{"compound": "bixbyite yttrium oxide", "system": "W in an interstitial position, in the most stable geometry along its diffusion pathway", "method": "PBEsol", "remark": "not checked against measurements", "relaxation volume ΔV_rel of the +2 charge state, Fermi energy at the valence band edge [Å3]": 10.9, "relaxation volume at charge +2, Fermi level at the bottom of the conduction band [Å3]": 19.1}
{"compound": "alpha-alumina", "system": "pair made of La substituting for Al and the O vacancy, energetically preferred configuration in each charge state", "method": "DD-r2SCAN", "remark": "not checked against measurements", "defect relaxation volume for q = 0 [Å3]": 14.3, "slope of the defect formation energy versus biaxial strain in the (001) plane (tensile positive) for charge state 0 [meV/%]": -523, "rate of change of the formation energy with uniaxial-stress tensile strain along [100], q = 0, lowest value over orientations [meV/%]": -189, "highest slope of formation energy vs. tensile strain among defect orientations, uniaxial stress along [100], charge 0 [meV/%]": -180}
{"compound": "wurtzite beryllium oxide", "space_group": "#186", "system": "pair made of Li substituting for Be and the O vacancy, energetically preferred configuration in each charge state", "method": "HSE06", "remark": "not checked against measurements", "defect relaxation volume for q = 0 [Å3]": 4.3, "slope of the defect formation energy versus biaxial strain in the (001) plane (tensile positive) for charge state 0 [meV/%]": -104, "rate of change of the formation energy with uniaxial-stress tensile strain along [100], q = 0, lowest value over orientations [meV/%]": -48, "highest slope of formation energy vs. tensile strain among defect orientations, uniaxial stress along [100], charge 0 [meV/%]": -35}
{"compound": "HZO (HfZrO4)", "space_group": "#7", "system": "pair made of N substituting for O and Y substituting for Zr, atomically ordered alloy, global-minimum geometry for each charge state q", "method": "HSE06", "remark": "not checked against measurements", "defect relaxation volume for q = 0 [Å3]": 10.0, "slope of the defect formation energy versus biaxial strain in the (001) plane (tensile positive) for charge state 0 [meV/%]": -142, "strain derivative of the defect formation energy under uniaxial tension along [100], charge state 0 [meV/%]": 36}
{"compound": "diamond (carbon)", "system": "S–vacancy pair, energetically preferred configuration in each charge state", "method": "r2SCAN", "defect relaxation volume for q = 0 [Å3]": 1.4, "slope of the defect formation energy versus biaxial strain in the (001) plane (tensile positive) for charge state 0 [meV/%]": -69, "rate of change of the formation energy with uniaxial-stress tensile strain along [110], q = 0, lowest value over orientations [meV/%]": -196, "highest slope of formation energy vs. tensile strain among defect orientations, uniaxial stress along [110], charge 0 [meV/%]": 128}
{"compound": "m-hafnium oxide", "system": "pair made of N substituting for O and N substituting for O, energetically preferred configuration in each charge state", "method": "DD-r2SCAN", "remark": "not checked against measurements", "relaxation volume ΔV_rel of the +3 charge state, Fermi energy at the valence band edge [Å3]": 3.1, "relaxation volume at charge +3, Fermi level at the bottom of the conduction band [Å3]": 6.8}
{"compound": "monoclinic zirconia", "space_group": "#14", "system": "pair made of Al substituting for Zr and N substituting for O, energetically preferred configuration in each charge state", "method": "HSE06", "remark": "not checked against measurements", "relaxation volume ΔV_rel of the +2 charge state, Fermi energy at the valence band edge [Å3]": -1.0, "relaxation volume at charge +2, Fermi level at the bottom of the conduction band [Å3]": -2.1, "linear strain dependence of the formation energy under in-plane biaxial tension on (001), defect charge +2, Fermi level pinned at the valence band edge [meV/%]": -42, "strain sensitivity of the charged-state formation energy at the VBM, q = +2, uniaxial tensile stress along [100], signed per unit tensile strain [meV/%]": -32}
{"compound": "4H-silicon carbide", "system": "vanadium substituting for Si, energetically preferred configuration in each charge state", "method": "HSE06", "remark": "not checked against measurements", "defect relaxation volume for q = 0 [Å3]": 3.7, "slope of the defect formation energy versus biaxial strain in the (001) plane (tensile positive) for charge state 0 [meV/%]": -120, "rate of change of the formation energy with uniaxial-stress tensile strain along [100], q = 0, lowest value over orientations [meV/%]": -54, "highest slope of formation energy vs. tensile strain among defect orientations, uniaxial stress along [100], charge 0 [meV/%]": -35}